Calculated properties

formula & space group & case & functional & remark & result \\
\hline
gaseous MoO2H2 & - & name: dihydridodioxomolybdenum & binary-encounter-Bethe (BEB) theory on G0W0 levels//ωB97X-D3(BJ) & not checked against measurements & total electron-impact ionization cross section at 200 eV 6.90 Å²; total electron-impact ionization cross section at 500 eV 4.26 Å²; total electron-impact ionization cross section at 1000 eV 2.64 Å² \\
rutile cell of 16 TiO$_{2}$ formula units in which 1 Sc and 1 Sb occupy Ti sites & - & lowest-energy configuration found, zero stress, Fmm2, ideal rutile axes a ≤ b & PBEsol on r²SCAN+rVV10 geometries & this method missed its lab check; its symmetry isn't settled & optical permittivity along a 6.87; optical permittivity along b 6.87; optical permittivity along c 8.11 \\
gaseous Sr(O2CH)2 & - & name: bis(formato)strontium & binary-encounter-Bethe (BEB) theory on G0W0 levels//ωB97X-D3(BJ) & not checked against measurements & electron-impact ionization rate coefficient (Maxwellian electrons, kT = 2 eV) 2.2e-16 m³/s; electron-impact ionization rate coefficient (Maxwellian electrons, kT = 3 eV) 2e-15 m³/s; electron-impact ionization rate coefficient (Maxwellian electrons, kT = 5 eV) 1.4e-14 m³/s; electron-impact ionization rate coefficient (Maxwellian electrons, kT = 10 eV) 8.1e-14 m³/s \\
beta-Ga$_{2}$O$_{3}$ & - & Ce$_\text{Ga}$ center, octahedral Ga site, +1 charge state, free-carrier scattering neglected, directionally averaged & PBEsol (partly with r²SCAN force constants) + T-matrix and Boltzmann transport & the same calculation in r2SCAN missed its lab check on dopants that give free carriers; the defect's scattering is probably a little low & threshold defect concentration (lowering the lattice thermal conductivity at 300 K by 10%) 1.8e+19 cm⁻³; threshold defect concentration (lowering the lattice thermal conductivity at 300 K by 50%) 3.6e+20 cm⁻³ \\
alpha-quartz SiO$_{2}$ & - & Mg$_\text{Si}$-V$_\text{O}$ pair, net magnetization 0 μB (q = 0), 1 μB (q = -1), metastable geometry for q = 0 & HSE06 & it has rearranged away from the named sites; such values missed their lab check & relaxation energy (charge 0, from the geometry of charge -1) 2.36 eV; relaxation energy (charge -1, from the geometry of charge 0) 2.92 eV \\
wurtzite BeO & - & B$_\text{Be}$-B$_\text{Be}$ pair, charge -2, atom: O with 1 B at 1.40 Å and 2 Be at 1.54 to 1.58 Å, 1.4 Å from the defect & r²SCAN ΔSCF & such values missed their lab check & core-level O 1s binding-energy shift (relative to the perfect crystal) -2.10 eV; initial-state part of the O 1s shift (relative to the perfect crystal) -2.01 eV; final-state (screening) part of the O 1s shift (relative to the perfect crystal) -0.09 eV \\
aqueous oxidation of the Si-H bond of SiH-H on an edge of a ten-atom cage cut from silicon and capped with H, as on a (100) face (a cluster model of silicon) by ClO⁻ & - & 3 more waters included explicitly, 1 mol dm⁻³ etchant, oxidation proceeds stepwise & B3LYP-D4/C-PCM & this method missed its lab check; only the oxidant's O transfer was searched, and its Cl transfer may be much faster & Gibbs energy rise at 25 °C (between the two points that set ωB97M-V's barrier) 75.2 kJ/mol \\
reaction SiHCl3* → SiHCl2* + Cl* on Si-terminated PtSi(011) (axes b < a < c) precovered with 6.3 Cl per nm² & - & A = 1.58 nm² & RPBE//rev-vdW-DF2 & not checked against measurements; the layer rearranges into a higher form than its reference, and a lower one may exist & reaction energy (each species adsorbed separately) 2.18 eV \\
ordered Ga$_{0.25}$Al$_{0.75}$P & No. 215 & F$_\text{i}$ center, chemically ordered alloy & HSE06 & a lower state may be missing; this method missed its lab check & transition level above valence band (+1/-1) 0.52 eV; transition level below conduction band (+1/-1) 1.79 eV \\
N at an O site in the (011) twin boundary of the monoclinic HfO$_{2}$ polymorph & - & charge state -1, single solute atom in a 1.13 nm² boundary cell & HSE06 & not checked against measurements; no finite-size charge correction; the two grains differ in potential & segregation energy from a substitutional site in bulk HfO2 (negative if bound) (most stable site) -0.56 eV \\
luzonite Ga$_{0.75}$Al$_{0.25}$As & - & Sr$_\text{Al}$ center, ordered alloy, at the chemical-potential limit that minimizes the defect formation energy, μ_Sr = -2.57 eV and μ_Al = -1.14 eV referenced to the elements & r²SCAN with HSE06 band edges & a lower state may be missing; not converged with the cell's size; not checked against measurements & formation energy with Fermi level at valence band top (charge 0) 3.17 eV; formation energy with Fermi level at valence band top (charge -1) 3.65 eV; formation energy with Fermi level in mid gap 2.81 eV \\
(0001) face of alpha-phase Al$_{2}$O$_{3}$, hydroxylated to 5.1 terminally bound and 5.1 bridge-bonded OH per nm² & - & surface O atom (bonded to 3 Al; accepting an H bond from O; 2.3 Å below the adsorbate-free surface's top heavy atom) beside intact adsorbed EtOH, surface coverage 0.73 nm⁻² & PBEsol ΔSCF on r²SCAN+rVV10 geometries & a bond of the surface opens & core-level O 1s binding energy (from the vacuum level of the adsorbate-free surface, calibrated to one measured line) 536.44 eV; core-level O 1s binding-energy shift (relative to the substrate's own line) -0.07 eV \\
InAs:Ti (F-43m, N_Ti = 5.6×10²⁰ cm⁻³, 3.12% of In sites) & - & neutral dopant superlattice, lattice fixed at the undoped r2SCAN+rVV10 value, -42m site, without SOC & LAK on r²SCAN geometries & not checked against measurements; another form is close in energy, and other methods may prefer it & mean energy of the minority-spin Ti d level in the conduction band (above the valence band edge) 2.11 eV; bottom of the minority-spin Ti d level in the conduction band (above the valence band edge) 1.70 eV; top of the minority-spin Ti d level in the conduction band (above the valence band edge) 2.81 eV; filling of the minority-spin Ti d level in the conduction band 0.0 %; share on Ti of the minority-spin Ti d level in the conduction band 48 % \\
tantalum carbide Ta$_{2}$C & No. 164 & V_C–N complex & RPBE on rescaled r²SCAN geometries & not checked against measurements & log10 of the vacancies per host atom needed to trap half of the N (100 °C) -40.7; log10 of the vacancies per host atom needed to trap half of the N (400 °C) -22.8; log10 of the vacancies per host atom needed to trap half of the N (800 °C) -14.5 \\
N$_{2}$H$_{4}$* + Cl* → NH$_{2}$NH* + HCl* on Ru(0001) predosed to 5.9 Cl per nm² & - & A = 1.02 nm² & optB88-vdW//rev-vdW-DF2 & not checked against measurements & reaction energy (each species adsorbed separately) 1.00 eV \\
(2×1) Ge(100) with one hydrogen atom chemisorbed on each atom of the surface dimers & - & etch step (*Ge)2GeBr2 + Br2(g) → (*Ge)GeBr3 + *GeBr (Br2 breaking the Ge-Ge back bond; once the site has reacted with 1 HBr), in-plane cell area of 1.28 nm² & r²SCAN+rVV10 & its k-points omit Γ, so the gap may be too wide & highest occupied level of the slab (before the step, relative to vacuum) -5.22 eV; lowest unoccupied level of the slab (before the step, relative to vacuum) -3.74 eV; highest occupied level of the slab (after the step, with any gaseous product gone, relative to vacuum) -5.70 eV; lowest unoccupied level of the slab (after the step, with any gaseous product gone, relative to vacuum) -4.59 eV \\
zircon (ZrSiO$_{4}$) & - & H$_\text{i}$-H$_\text{i}$ pair, charge +1, spin 1/2, about C1 symmetry, nucleus: O with 1 Si at 1.61 Å and 2 Zr at 2.16 to 2.21 Å, 2.16 Å from the atom with the most spin & HSE06 & this charge is never the stable one & isotropic ¹⁷O hyperfine coupling a 2.11 MHz; axial ¹⁷O hyperfine coupling b (A∥ = a + 2b) -2.28 MHz; net spin on the atom (in its Voronoi cell) 0.039 electrons; net p spin on the atom (in its PAW sphere) 0.004 electrons \\
gallium arsenide GaAs & - & O$_\text{As}$-V$_\text{As}$ pair, net magnetization 0 μB (q = +2), 1 μB (q = +1), metastable geometry for q = +2 & r2SCAN & one charge is never the lowest (negative U); such energies were too low in their lab check & vertical emission energy if radiative (electron capture at charge +2) 0.39 eV; vertical photoionization energy (hole release from charge +2) 0.57 eV \\
reaction SiH2Cl2* → SiH2Cl* + Cl* on Si-terminated MnP-type RhSi(011) (axes b < a < c) precovered with 4.4 PF3 per nm² & - & A = 1.58 nm² & harmonic transition-state theory on r²SCAN+rVV10//rev-vdW-DF2 & the same calculation in rev-vdW-DF2 missed its lab check on clean surfaces' barriers & log10 of the forward rate constant in s⁻¹ (200 °C) -3.2; log10 of the forward rate constant in s⁻¹ (300 °C) -0.7; log10 of the forward rate constant in s⁻¹ (400 °C) 1.1; log10 of the backward rate constant in s⁻¹ (300 °C, per site at unit coverages) -4.8; log10 of the reaction probability per collision from the gas (300 °C, if the layer doesn't block it) -13.8 \\
ordered Ga$_{0.125}$Al$_{0.875}$N & No. 8 & vanadium substitutional on gallium, chemically ordered alloy & DD-RSH-CAM & - & distance from the V atom to its nearest neighbour, N (charge +2) 1.80 Å; displacement of the V atom from the lattice site (charge +2) 0.01 Å; distance from the V atom to its nearest neighbour, N (charge +1) 1.86 Å; displacement of the V atom from the lattice site (charge +1) 0.05 Å; distance from the V atom to its nearest neighbour, N (charge 0) 1.96 Å; displacement of the V atom from the lattice site (charge 0) 0.05 Å \\
gas-phase reaction CoCp(CO)2 + Si(OCH3)(OSiH3)3 → Co(CH3O)(CO)2 + Si(OSiH3)3(cyclo[CHCHCHCHCH]) & - & second reactant: a molecular model of a methoxy group; surface modeled: silica & r²SCAN-D4//ωB97X-D3(BJ) & not checked against measurements & transition-state enthalpy at 298 K (relative to the separated reactants, singlet path, step 1 of 2) 176.1 kJ/mol \\
amorphous indium gallium zinc oxide with an atomic ratio of In:Ga:Zn = 2:3:1 & - & In atom (bonded to 6 O; 3.03 Å from the defect) at interstitial H (charge -1; as H on metal; nearest metals Ga at 1.7 Å, In at 2.2 Å, Ga at 2.8 Å, Zn at 2.9 Å and In at 3.0 Å) & r2SCAN & such values missed their lab check, which had only other elements; a learned potential made the glass; usually not the lowest form at this charge; includes a lasting rearrangement of the glass & quadrupole coupling C_Q of ¹¹⁵In 307 MHz; field-gradient asymmetry η 0.30 \\
antipolar Pbca Hf$_{0.5}$Zr$_{0.5}$O$_{2}$ (100) slab in vacuum (6 cation layers) & - & cations ordered in alternating Hf and Zr planes, 1 NH$_{3}$ added to each face of the 27 Å² surface cell, Miller indices for a 10.0 × 5.2 × 5.1 Å cell & r²SCAN on r²SCAN+rVV10 geometries & not checked against measurements; the bare film is only metastable & energy change from the bare film (per NH3 taken up, negative if favorable) -1.497 eV \\
gallium antimonide GaSb & No. 216 & Cd substituting for Ga at the Sb core of a 30° Shockley partial, Burgers vector 1/6⟨112⟩, line along ⟨110⟩, glide plane (111), core structure: glide set, with its core atoms paired along the line, one defect per 17.3 Å of line & r2SCAN & - & distance from Cd to its nearest atom (in the bulk, charge -1) 2.75 Å; Löwdin charge of Cd (in the bulk, charge -1) 1.20 e \\
Si & No. 227 & Mn dopant at an Si lattice site, 1/2⟨110⟩{001} Lomer edge dislocation,, Burgers vector 1/2⟨110⟩, line along ⟨110⟩, glide plane (001), core structure: 5/7 ring, one defect per 15.4 Å of line & r2SCAN & this method missed its lab check; may be much too strong, as the cell's other dislocations add to the shear; the crystal between the cell's cores is strongly sheared & binding energy to the dislocation (positive if they attract, Fermi level 0.21 eV above the valence band) 1.11 eV; binding energy to the dislocation (positive if they attract, Fermi level 0.54 eV above the valence band) 1.40 eV \\
cubic Y$_{2}$O$_{3}$ & No. 206 & F$_\text{O}$-H$_\text{i}$ pair, charge -1, spin 1/2, about C1 symmetry, nucleus: F with 4 Y at 2.35 to 2.46 Å and 1 H at 2.48 Å, part of the defect, 2.35 Å from the atom with the most spin & HSE06 & in a test radical the isotropic part was over 25% off the all-electron value & principal ¹⁹F hyperfine value (smallest in size) 6.50 MHz; principal ¹⁹F hyperfine value (middle in size) 9.15 MHz; principal ¹⁹F hyperfine value (largest in size) 12.8 MHz; core-polarization part of the isotropic ¹⁹F hyperfine coupling -0.96 MHz \\
amorphous In-Zn mixed oxide with a molar In-to-Zn ratio of 1:3 & - & Zn atom (bonded to 4 O; 2.13 Å from the defect) at an O vacancy (charge +2; the missing O was bonded to 1 In and 3 Zn; nearest metals Zn at 2.1 Å, Zn at 2.1 Å, In at 2.5 Å, Zn at 2.8 Å and In at 3.3 Å) & LAK on r²SCAN geometries & such values missed their lab check; a learned potential made the glass & quadrupole coupling C_Q of ⁶⁷Zn -20.0 MHz \\
elementary step CHCCCHCCHO* + O* → CHCCCHCCO* + OH* on Ir(100) & - & - & rev-vdW-DF2 & this method missed its lab check; close to its periodic image, so may depend on the cell's size & activation barrier from the separately adsorbed reactants 1.59 eV \\
free-standing slab model of the anatase (I41/amd) TiO$_{2}$ (101) surface containing 6 cation layers & - & 2×1 supercell, non-passivated, 1 Ca_Ti and 1 V_O in each 39 Å² cell, dopants placed in the outermost cation layer & one-shot HSE06 on r²SCAN+rVV10 orbitals and geometries & not checked against measurements; one-shot gaps come out too wide in this compound; the k-mesh can miss a band edge & electron affinity (face near the dopants) 2.73 eV; electron affinity (far face) 4.23 eV; computed band gap (counting any surface states) 4.1 eV \\
CH$_{3}$CH(CH$_{3}$)OH(ads) on Rh(111) (1.9 CH3C5H4/nm² preadsorbed) & - & A = 1.57 nm² & RPBE//rev-vdW-DF2 & the same calculation in rev-vdW-DF2 missed its lab check on clean surfaces; the clean surface's cell may differ in width; it binds differently on the clean surface & change in adsorption energy from the clean surface (positive if weaker) 0.21 eV \\
bare W(110) facet & - & reaction NH3 → NH2* + H* (dissociative adsorption), surface supercell of 1.13 nm² & RPBE//r²SCAN+rVV10 & r2SCAN+rVV10 missed its lab check on barriers & activation barrier (from the adsorbed state) 1.01 eV; transition-state energy (relative to the separated reactants) 0.26 eV; reverse barrier 1.69 eV \\
amorphous InGaZnO$_{4}$ with a low mass density of 5.53 g cm⁻³ & - & In atom (neighbours O at 2.12, 2.16, 2.24 and 2.42 Å; nearest metal Zn at 3.14 Å; 2.63 Å from the defect) with the most spin in its sphere at an O vacancy holding one H (charge 0; as H on metal; the missing O was bonded to 1 In, 1 Ga and 1 Zn; nearest metals Ga at 1.7 Å, Zn at 2.2 Å, In at 2.6 Å, Zn at 3.1 Å and Zn at 3.5 Å) & r2SCAN & a learned potential made the glass; this form is never the stable one in HSE06 & net s spin on the atom (in its PAW sphere) 0.199 electrons; net p spin on the atom (in its PAW sphere) 0.091 electrons; net d spin on the atom (in its PAW sphere) -0.006 electrons \\